First-principles data

monoclinic gallium oxide, defect pair of a substitutional Be impurity at the Ga site and a substitutional Sn impurity at the Ga site, charge 0, on the Ga site with 4 O at 1.84 to 1.87 Å and the Ga site with 6 O at 1.94 to 2.08 Å, atom: Be with 4 O at 1.62 to 1.91 Å, part of the defect
functional: r2SCAN
net Bader charge on Be in the ground state: 1.74 e